Computed values

At the r2SCAN level, the N_O defect in corundum (alumina) (M_tot = 0 μ_B at q = +3, M_tot = 1 μ_B at q = +2) (remark: it has rearranged away from the named sites; one charge would lose its carrier to a band; such values missed their lab check) shows an effective phonon energy at charge +3, +3/+2 configuration coordinate of 75 meV, a structural relaxation energy of the q = +2 state from the atomic positions of the q = +3 state of 4.95 eV, a Huang–Rhys factor in charge state +2, starting from the geometry of charge state +3 of 96, an effective phonon energy at charge +2, +3/+2 configuration coordinate of 49 meV and a 0 K emission peak width (FWHM) for capture of a CBM electron by the +3 charge state of 1.30 eV. At the HISS level, a vacancy of Hf next to interstitial H in monoclinic HfO2 (space group P21/c) (net spin 0 μB at charge +1 and 1 μB at charge 0, in a metastable form at charge +1) (remark: may be a broken-symmetry spin state; such values missed their lab check) shows an effective phonon energy at charge +1, +1/0 configuration coordinate of 26 meV, a structural relaxation energy of the q = 0 state from the atomic positions of the q = +1 state of 1.39 eV, a Huang–Rhys factor in charge state 0, starting from the geometry of charge state +1 of 43, an effective phonon energy at charge 0, +1/0 configuration coordinate of 28 meV and a 0 K emission peak width (FWHM) for capture of a CBM electron by the +1 charge state of 0.53 eV. At the HISS level, a vacancy of Sb in zinc-blende GaSb (space group F-43m) (net spin 1 μB at charge 0 and 0 μB at charge -1) (remark: one charge is never the lowest (negative U); the same atoms are lower as another defect; one vibration describes it poorly; such values missed their lab check) shows an effective phonon energy at charge 0, 0/-1 configuration coordinate of 8 meV, a Huang–Rhys factor in charge state -1, starting from the geometry of charge state 0 of 46 and an effective phonon energy at charge -1, 0/-1 configuration coordinate of 9 meV. At the DD-r2SCAN level, the Co_Ti defect in antiferrodistortive strontium titanate (net magnetization 3 μB (q = 0), 4 μB (q = -1), metastable geometry for q = 0) (remark: depends on the cell's size; may include a distortion of the host itself; such values missed their lab check) shows an effective phonon energy at charge 0, 0/-1 configuration coordinate of 36 meV, a structural relaxation energy of the q = -1 state from the atomic positions of the q = 0 state of 1.31 eV, a Huang–Rhys factor in charge state -1, starting from the geometry of charge state 0 of 31, an effective phonon energy at charge -1, 0/-1 configuration coordinate of 36 meV and a 0 K emission peak width (FWHM) for capture of a CBM electron by the 0 charge state of 0.57 eV.